First-principles data

Q: What does HISS give for RuGa2Al6 (P31m)?
A: The DOS within ~0.4 eV of E_F is 0.194 states/eV per atom.

Task: estimate the DFT-PBEsol result for the (110) facet of VRh4Pt4 (I4/mmm) (17.3 Å thick film).
Answer: surface energy per unit area 2.28 J m-2

Task: estimate the DFT-HSE06 result for the (11-20) facet of MnFeCoNi (P3m1) (4.9 Å thick film).
Answer: DOS within ~0.2 eV of E_F 0.281 states/eV per atom, spin polarisation near the Fermi level -17.84 % and highest spin magnetic moment among all atomic sites 4.160 μ_B

Task: estimate the r2SCAN+rVV10 result for ordered NbWS0.5Te3.5 (P3m1).
Answer: cell parameter a 3.554 Å and unit-cell parameter c 27.80 Å

Q: What does DFT-PBEsol give for the (100) facet of Ca2Cu3O5 (Cmmm) (5.8 Å thick film)?
A: The DOS within ~0.2 eV of E_F is 0.388 states/eV per atom.

Q: What does r2SCAN+SOC give for niobium incorporated on the scandium sublattice in ScRhAu2 (P4/mmm) (substitution level 1/8)?
A: The DOS within ~0.4 eV of E_F is 0.371 states/eV per atom.

Q: What does DFT-r2SCAN give for lithium incorporated on the magnesium sublattice in Mg4LaY (F-43m) (substitution level 1/32)?
A: The substitution energy E_sub is 0.28 eV.

Q: What does optB88-vdW give for a neutral hafnium antisite on the iridium site in HfIrAl5 (P4/mmm) (relative to the pure elements, supercell of 56 atoms) (remark: doubtful: it includes the strain energy of another functional's geometry)?
A: The E_f is 4.76 eV.